Calculated properties

InGa3Sb4 (space group Pm, no. 6), point defect V_Sb[0] (site 2 of 4), 32-atom cell, from the pure elements; HSE06 (remark: doubtful: it includes the strain energy of another functional's geometry); formation enthalpy 3.20 eV
Pd3NiSn6 (space group P21/c, no. 14), point defect Sn_i[0], 40-atom cell, from the pure elements; PBEsol; formation enthalpy 0.64 eV